At the r2SCAN meta-GGA level, Pt6CrSb (space group P4/mmm) shows a ΔE_f of -0.2 eV per atom.
At the vdW-DF-cx level, CdHfN2 (space group I41/amd) (remark: doubtful: it includes the strain energy of another functional's geometry) shows a ΔE_f of -1.1 eV per atom.